- Cu3Au-type AuAg3, (111) slab, 4.7-Å-thick slab: PBEsol (remark: doubtful) DOS within ~0.2 eV of EF 0.259 states/eV per atom
- 4Hb-tantalum(IV) selenide (P63/mmc, hexagonal), sheet, 4 monolayers: r2SCAN+D3(BJ) DOS within ~0.2 eV of EF 0.620 states/eV per atom
- B27 iron monoboride, (001) slab, 6.0-Å-thick slab: PBE DOS within ~0.2 eV of EF 0.626 states/eV per atom, spin polarization around the Fermi energy -43.26 %, maximum atom-resolved spin moment 2.006 Bohr magnetons
- TaW2 (Fmmm, orthorhombic), (001) slab, 13.5-Å-thick slab: PW91 DOS within ~0.2 eV of EF 0.603 states/eV per atom
- MoGeSi (I4mm), (100) surface, 8.2 Å film: optB88-vdW DOS within ~0.2 eV of EF 0.660 states/eV per atom
- HfTiN (Pmn21, orthorhombic), (100) slab, 7.9-Å-thick slab: PBE DOS within ~0.2 eV of EF 0.849 states/eV per atom
- Co3Ni2 (C2/m), (001) surface, 3.9 Å film: r²SCAN DOS within ~0.2 eV of EF 1.152 states/eV per atom, spin polarization around the Fermi energy -77.33 %, maximum atom-resolved spin moment 1.940 Bohr magnetons
- Sn2CGe (Pmn21, orthorhombic), (100) slab, 5.8-Å-thick slab: PBEsol DOS within ~0.2 eV of EF 0.644 states/eV per atom
- Ca3Cu2O4Cl2 (I4/mmm, tetragonal), (101) slab, 7.6-Å-thick slab: r²SCAN DOS within ~0.2 eV of EF 0.376 states/eV per atom
- TiTaWMo (Cmm2, orthorhombic), (010) slab, 4.5-Å-thick slab: LDA DOS within ~0.2 eV of EF 1.055 states/eV per atom
- L21 ScCu2In, (110) slab, 9.1-Å-thick slab: PBEsol DOS within ~0.2 eV of EF 0.623 states/eV per atom
- SrPb (Cmcm, orthorhombic), (010) slab, 18.6-Å-thick slab: PW91 DOS within ~0.2 eV of EF 0.434 states/eV per atom
- Mg3Li2Au (P-3m1, trigonal), (10-10) slab, 16.1-Å-thick slab: PBEsol DOS within ~0.2 eV of EF 0.391 states/eV per atom
- 1T'-tantalum(IV) telluride (C2/m, monoclinic), sheet, 2 monolayers: r2SCAN+D3(BJ) (remark: doubtful) DOS within ~0.2 eV of EF 0.312 states/eV per atom
- VGe2Sb (R3m, rhombohedral), (11-20) slab, 5.5-Å-thick slab: LDA DOS within ~0.2 eV of EF 0.472 states/eV per atom
- Ag2NiSn (Pmn21, orthorhombic), (100) slab, 4.6-Å-thick slab: r²SCAN (remark: doubtful) DOS within ~0.2 eV of EF 0.608 states/eV per atom